DFT results

According to r²SCAN + Boltzmann transport with a constant mean free path, SrCu₂Sb₂ (P4/nmm) (geometry optimized at the r²SCAN level) (remark: this method missed its lab check; so anisotropic that a polycrystal's value can lie far from the mean) has a Hall carrier concentration nH at 295 K (from the magnitude of the mean RH) of 1.13 ×10²² cm⁻³ and a 295 K Hall mobility per nm of MFP of 2.87 cm2/V·s. At the r²SCAN + transition-state theory with r²SCAN vibrations level, Al vacancy in PdAl (P213) (remark: this method missed its lab check on diffusion in compounds) shows a lg D of the migrating defect, D in cm² s⁻¹, 300 °C of -10.7. According to RPBE//rev-vdW-DF2, CF2C(O)O adsorbed on Ru(0001) (remark: the same calculation in rev-vdW-DF2 missed its lab check) has an energy of formation from H₂O(g), CH₄(g), HF(g) and H₂(g) of 5.00 eV. At the a collision-limit estimate on PBE0-D3(BJ) level, the gas-phase reaction Zr(tBu)(OMe)3 → Zr(OMe)3 + tBu (remark: not checked against measurements) shows an upper-bound log10 k(p→∞) at 200 °C, with k in s⁻¹ of -5.5, an upper-bound log10 k(p→∞) at 300 °C, with k in s⁻¹ of -0.9 and an upper-bound log10 k(p→∞) at 400 °C, with k in s⁻¹ of 2.3. According to PBE0-D3(BJ)/SMD//B3LYP-D4 with no outer waters, the aqueous conversion of [ReO3(OH)(H2O)] (distorted trigonal bipyramidal, singlet) to [ReO3(OH)] (tetrahedral, singlet) (balanced by liquid water) (remark: not checked against measurements) has a standard Gibbs energy change (ΔG°, 25 °C) of -14.0 kJ mol⁻¹. According to ωB97M-V//r²SCAN+rVV10, the reaction HfCp(NMe2)3 → Hf(C5H5)(NMe2)2* + NMe2* (opening one of the surface's Si-O bonds; HfCp(NMe2)3 = (cyclopentadienyl)tris(dimethylamido)hafnium) on amorphous SiO₂ after drying, with exposed, strained Si and a free OH coverage of 1.4 per nm² (simulation cell cross-section 1.45 nm²) (remark: r2SCAN+rVV10 missed its lab check on barriers; a lower path may exist; an unconfirmed saddle; one patch of a glass that a learned potential made; the slab has a lower form) has a ΔE‡ relative to the separated reactants of -2.48 eV. According to PBE0-D3(BJ) on r²SCAN+rVV10 geometries, the reaction Zn-O + HF → Zn-F + H-O of one molecule with one Zn-O bond in a-InGaZnO₄ (at a representative 1.99 Å Zn–O bond, attacked Zn coordinated by 4 O, leaving O by 3 Zn and 1 In at 107°, 108° and 126° to the bond) (remark: the same calculation in r2SCAN+rVV10 missed its lab check on reaction energies; a learned potential made the glass; other bonds change too; the search is unsure in glasses with a metal; the molecule falls apart with no barrier) has a reaction energy relative to the gas-phase molecule and the pristine glass (negative = exothermic) of 0.26 eV. According to r²SCAN on HSE06 geometries, substitutional phosphorus on the silicon site neighboring a vacant silicon site in 4H-SiC (4H polytype, charge -2, spin 1/2, on the hexagonal site of Si and the quasi-cubic site of Si, about C1 symmetry, nucleus: P with 4 C at 1.70 to 1.85 Å, part of the defect, 3.73 Å from the atom with the most spin) (remark: the isotropic part lacks core polarization) has a ³¹P Fermi contact hyperfine constant of -3.88 MHz and a dipolar ³¹P hyperfine coupling T (A∥ = A_iso + 2T) of 0.52 MHz. According to r²SCAN-D4//ωB97X-D3(BJ), the gas-phase electron-impact dissociative ionization Ru(N₂) + e⁻ → N₂⁺ + Ru + 2e⁻ (remark: not checked against measurements; an atom's spin-orbit lowering may be too small) has a thermochemical threshold Eth(0 K) of 16.52 eV. At the HSE06 hybrid DFT level, a Ga dangling bond (backed by two Sb and one O) with added H near the interface of Al2O3 on Ga-terminated GaSb(001) (0.0 Å inside GaSb from interface 1, the cation-terminated top GaSb (001) surface capped by Al₂O₃) (remark: one site in one model; shallow levels aren't counted; a lower structure may be missing) shows a charge state with the lowest formation energy at every Fermi level in the GaSb gap of 0.00 e. At the LC-ωPBE-D3(BJ)/SMD//B3LYP-D4 level, the cleavage of the Si–O bond by aqueous OH⁻ in the Si(OH)₃-OSiH₃ cluster model of SiO₂ (1 further explicit water, etchant at 1 mol/L, associative path) (remark: this method missed its lab check; with so few waters the separated reactants lie too high, so the etchant seems too reactive) shows a ΔG of the reactant complex vs. separated reactants (25 °C) of -27.0 kJ mol⁻¹, a Gibbs energy of activation for TS1 measured from the separated reactants (Si-O formation and H transfer, 25 °C) of 24.7 kJ mol⁻¹, a Gibbs energy of the addition intermediate at 25 °C measured from the isolated reactants of -19.9 kJ mol⁻¹, a free energy of the second transition state (Si–O bond breaking) relative to the isolated reactants at 25 °C of 6.6 kJ mol⁻¹ and a G_rel of the product complex (25 °C, reference: infinitely separated reactants) of -28.7 kJ mol⁻¹. At the ωB97M-V//ωB97X-D3(BJ) level, the loss of OH from Fe(OH)₂ to give Fe(OH) in the gas phase (remark: not checked against measurements; a ground state's spin is unsure) shows a BDE(0 K) of 4.67 eV. According to DFT (PBEsol), the silver impurity atom on the (111) facet of Cu (Fm-3m) (Ag adsorbed at a threefold hcp site on the terrace, one every 7.6 Å along the step direction, unreconstructed (332) vicinal with 11.7 Å wide terraces and close-packed type-B steps (triangular microfacets)) (remark: converged only to about 0.04 eV) has a ΔΦ relative to the clean surface of -0.37 eV. At the HSE06 on r²SCAN+rVV10 geometries level, antipolar orthorhombic (Pbca) HfO2 with Mo on 6.25% of the cation sites and compensating vacancies on 3.12% of the cation sites (stress-free, one quasi-random Hf29Mo2O64 cell) (remark: not checked against measurements) shows a highest occupied level relative to that of the polar Pca2_1 phase, aligned at the anions of -0.17 eV and a conduction-band-minimum shift from the polar Pca21 phase's value, anion-aligned of -0.04 eV. According to r²SCAN-D4/SMD//B3LYP-D4, the scission by HF(aq) with H₃PO₄(aq) of the Si–N bond in the Si(NHSiH₃)₃-NH₂ cluster model of SiN_x (extra explicit H2O: 3, etchant: 1 mol/L, preassociated, mechanism: associative) (remark: this method missed its lab check) has a ΔG(separated reactants → adduct IM3) at 25 °C of -57.0 kJ mol⁻¹, a ΔG_TS4 relative to the sum of the isolated reactants (Si-O scission, T = 25 °C) of -13.8 kJ mol⁻¹, a ΔG for forming the fourth intermediate, an adduct, from the isolated reactants at 25 °C of -59.4 kJ mol⁻¹, a relative Gibbs energy of TS5 (H transfer, 25 °C, separated reactants = 0) of -52.2 kJ mol⁻¹, a free energy of intermediate 5 (adduct) at 25 °C with respect to the separated reactants of -48.2 kJ mol⁻¹ and a free energy of the sixth transition state (Si-N bond breaking) relative to the isolated reactants at 25 °C of -25.7 kJ mol⁻¹. According to r²SCAN+rVV10, two Sc atoms substituting for Al, paired, at the 180° domain wall on (21-30) in wurtzite AlN (IDB*-type boundary kinked every 2½ cells, advancing by displacement of its kinks, defect in the 0 charge state occupying (0.333, 0.667, 0) and (-0.667, -0.333, 0) of the non-polar parent structure's cell, 123 Å² of wall per defect) (remark: not checked against measurements) has a defect binding energy at the domain wall, where positive values favor binding of 0.055 eV and a magnitude of the energy change of the defect from one domain to the other of 0.000 eV. At the RPBE level, Mn-doped W(110) with 0.25 ML Mn substituted in the surface layer (remark: the added element's arrangement is assumed) shows a vacuum work function of 4.57 eV. According to PBE0-D3(BJ)/SMD//B3LYP-D4 with no outer waters, the formation of [RhCl₆]³⁻ and H₂O from [RhCl₅(H₂O)]²⁻ and Cl⁻ in aqueous solution (remark: the same calculation in ωB97M-V/SMD missed its lab check; the method's mean absolute error on like measurements is 8.8 log units) has a log stability constant (log₁₀ K) at 25 °C of -1.9. At the RPBE//rev-vdW-DF2 level, *Si₂H₆ + *Cl → *SiH₃SiH₂ + *HCl on the mixed Ni/Si-terminated NiSi(111) surface (remark: not checked against measurements) shows a ΔrE for separately adsorbed species of 0.41 eV. At the ωB97X-D3(BJ) level, the transition state of the gas-phase protolysis Pt(MeCp)(CH3)3 + CH3CH(CH3)OH → Pt(CH3CH(CH3)O)(MeCp)(CH3)2 + CH4 (singlet path) shows a length of the breaking Pt–C bond of 2.33 angstrom, a Pt-C Mayer bond order (breaking bond) of 0.44, a length of the breaking H–O bond of 1.32 angstrom, a H-O Mayer bond order (breaking bond) of 0.34, an incipient Pt–O bond distance of 2.16 angstrom and a MBO of the forming Pt–O bond of 0.35. According to DFT-LDA, GaN with 16.7% cation-site Lu doping in the layered-hexagonal (h-BN-type) phase, layers held planar (film constrained in plane to the (0001) net of the wurtzite phase, equibiaxial strain -1%, alloy modeled by one Ga₄₀Lu₈N₄₈ SQS) (remark: not checked against measurements) has a relative energy with respect to the wurtzite film of 507.0 meV per formula unit. At the r²SCAN+rVV10 level, Rh single atom on defective free-standing 1H-MoTe₂ monolayer with one missing Mo atom (at the site where it adsorbs) (remark: this method missed its lab check) shows a distance from the sheet's mid-plane of 2.60 angstrom. According to r²SCAN+rVV10 + harmonic transition-state theory on rescaled r²SCAN geometries and vibrations, Oᵢ migration in CuAl₂ (I4/mcm) (along [001], the fastest diffusion direction) (remark: not checked against measurements) has a log10 of the diffusion coefficient in m²/s at 100 °C of -24.9, a log10 of the diffusion coefficient in m²/s at 400 °C of -16.4, a log10 of the diffusion coefficient in m²/s at 800 °C of -12.5, an effective activation energy of diffusivity, −kB d(ln D)/d(1/T), at 400 °C of 1.40 eV and a log₁₀[D₀/(m² s⁻¹)] at 400 °C of -6.0. According to r²SCAN+rVV10, the reaction O-H* + HfCl4 → O-HfCl3* + HCl (first ligand exchange) on monoclinic HfO₂(001) with a bridging hydroxyl coverage of 7.6 OH/nm² (periodic surface cell, 1.06 nm²) has a formed Hf-O bond length in the final state (FS) of 1.98 angstrom. According to transition-state theory on r²SCAN+rVV10, the reaction [CO2]H* + RuO4 → [CO2]ORuO2(OH)* at a full inhibitor layer of HCOOH (bound by HCOOH + NH2* → CHO2* + NH3; 4.3 per nm²), less one molecule per cell, on amorphous Si₃N₄ film surface with NH₂ and NH site densities of 4.3 and 4.3 nm⁻², respectively (1.16 nm² supercell, gas pressure 10 Pa) (remark: not checked against measurements; its edge-sharing tetrahedra may be unusually reactive; one patch of a glass that a learned potential made; the slab has a lower form; with estimated vibrations) has a log10(r_net / s⁻¹) per site at 150 °C, competing reactions neglected of -0.4, a log10(r_net / s⁻¹) per site at 250 °C, competing reactions neglected of -0.3 and a log10(r_net / s⁻¹) per site at 350 °C, competing reactions neglected of -0.1. At the scalar-relativistic r²SCAN level, a free pair of neutral argon and osmium atoms (screened-to-unscreened ratio of the internuclear potential, for the lowest state found) (remark: not checked against measurements; lacks spin-orbit coupling, which matters here) shows a screening function at r = 1 Å of 0.00710, a screening function at r = 1.1 Å of 0.00495, a screening function at r = 1.2 Å of 0.00349, a screening function at r = 1.3 Å of 0.00247, a screening function at r = 1.4 Å of 0.00175 and a screening function at r = 1.5 Å of 0.00125. According to ωB97M-V//r²SCAN+rVV10, 3-hexyne adsorbed on amorphous Ta2O5 with 4.7 OH per nm² (1.27 nm² cell) (remark: not checked against measurements; one patch of a glass that a learned potential made; the slab has a lower form) has a ΔE_ads for the molecularly adsorbed state (negative = stable) of -1.00 eV. According to ωB97M-V//ωB97X-D3(BJ), the dissociative attachment of a free electron to SnCl(NH₂) (gas phase, products Sn(NH₂)⁻ and Cl) (remark: not checked against measurements) has a thermochemical threshold Eth(0 K) of 3.59 eV. According to DFT (PBEsol), layered hexagonal (held flat) AlN with B on 12.5% of the cation sites and Y on 12.5% of the cation sites (stress-free, one quasi-random Al36B6Y6N48 cell) (remark: the same calculation in HSE06 missed its lab check) has a calculated bandgap (counting any defect levels) of 2.36 eV. According to HSE06 on r²SCAN geometries, an In atom (bonded to 5 O; 3.52 Å from the defect) at an O vacancy (charge 0; the missing O was bonded to 3 In; nearest metals In at 1.7 Å, In at 1.9 Å, In at 2.6 Å, Ga at 3.4 Å and Ga at 3.5 Å) in amorphous ternary oxide containing indium and gallium in a mole ratio of 1 to 1 (remark: such values missed their lab check, which had only other elements; a learned potential made the glass) has a nuclear quadrupole interaction constant C_Q(¹¹⁵In) of 360 MHz. According to scalar-relativistic CCSD(T), a free pair of neutral helium and tantalum atoms (lowest state found, referenced to the free atoms) (remark: not checked against measurements) has an interaction energy at a separation of 0.1 Å of 9051.2 eV, an interaction energy at a separation of 0.125 Å of 6194.7 eV, an interaction energy at a separation of 0.15 Å of 4436.0 eV, an interaction energy at a separation of 0.2 Å of 2462.0 eV, an interaction energy at a separation of 0.25 Å of 1488.6 eV and an interaction energy at a separation of 0.3 Å of 967.7 eV. According to RPBE//rev-vdW-DF2, the reaction Co(Cp)* → Co* + (Cp)* on Al/Co-terminated CoAl(110) (remark: may include the slab's own magnetism; a much lower path may exist; DFT didn't follow the whole path) has an activation energy from the adsorbed reactant of 1.63 eV.